With rev-vdW-DF2, we obtain for tetragonal Sr2AgCu3P4 (P-4m2) a density of states within about 0.4 eV of the Fermi level of 0.349 states/eV per atom.

With DFT (r2SCAN), we obtain for La at the Y position (LaY) in tetragonal YZn2Ga2 (I4/mmm) (dopant: La, 11.1%) (remark: doubtful: the k-mesh, or the interpolation on it, may be too coarse) a lattice constant a of 4.120 Å and a lattice constant c of 10.67 Å.

With DFT (r2SCAN), we obtain for vanadium at the Mn position in tetragonal MnFeIr2Co2Ga2 (P-4m2) (1 in every 4 substituted) a substitution energy of -0.51 eV.

Calculations on a neutral Mn vacancy in Cs2NaMnH6 (P-3m1) (60-atom cell) with HISS (remark: doubtful) yield a theoretical widest gap near the Fermi level of 2.257 eV and a theoretical gap between filled and empty levels of 2.257 eV.

With r²SCAN+D4, we obtain for P at the Se position (PSe) (3-fold site) in monoclinic RbTlCdSe2 (C2/m) (1 in every 12 substituted) (remark: doubtful: it includes the strain energy of another functional's geometry) a substitution energy of 2.33 eV.

With DFT-PBEsol, we obtain for ScMo2In4 (I4/mmm) a volume of 19.6 Å³ per atom.

With optB86b-vdW, we obtain for Ga at the Sn position (GaSn) in monoclinic CaSn2Br6 (C2/m) (1 in every 6 substituted) (remark: doubtful: it includes the strain energy of another functional's geometry) a substitution energy of 0.90 eV.

Calculations on an ultrathin sheet of monoclinic CuSe2Cl (P2_1/c) (thickness of 3 layers) with PBEsol+D3 yield an ionization energy of 5.56 eV.

With DFT (LDA), we obtain for a (001) slab of orthorhombic Sr2Pd (Pnma) (slab thickness = 19.3 Å) a density of states within about 0.4 eV of the Fermi level of 0.499 states/eV per atom.

With DFT (r2SCAN), we obtain for a (11-20) slab of rhombohedral Pb2CGe (R3m) (slab thickness = 4.0 Å) a surface energy of 0.46 J/m².

With hybrid DFT (HSE06), we obtain for a (100) slab of orthorhombic Ca2MgSe3 (Immm) (slab thickness = 6.1 Å) a surface energy of 0.91 J/m².

Calculations on the (110) surface of Cs2BiF6 (Fm-3m) (9.9 Å film) with hybrid DFT (HSE06) yield a density of states within about 0.2 eV of the Fermi level of 0.365 states/eV per atom.